Simulation summary

compound & functional & remark & thermochemical threshold at 0 K [eV] \\
\hline
the gas-phase dissociative electron attachment e⁻ + SiH2(OiPr) → SiH2 + OiPr⁻ & PBE0-D3(BJ)//ωB97X-D3(BJ) & not checked against measurements & 2.18 \\
gas-phase negative ion formation via e⁻ + GeBr$_{3}$I → GeBr$_{3}$ + I⁻ & ωB97M-V//ωB97X-D3(BJ) & not checked against measurements & -0.61 \\